Simulation summary

Compound, Space group, Method, Nearest neighbours (Pd–Cu) [Å], Nearest neighbours (Pd–Pd) [Å], Nearest neighbours (Mg–Pd) [Å]
MgPd8Cu2, C2/m, r2SCAN meta-GGA, 2.64, 2.68, 2.72